Simulation summary

Within DFT-PBEsol, MgInBr2Cl (P4/mmm, #123) (remark: doubtful: the cell and its end members may not have kept one structure) is found to have a mixing energy relative to MgInCl3 and MgInBr3 in the Pm-3m structure of -4.568 meV/atom.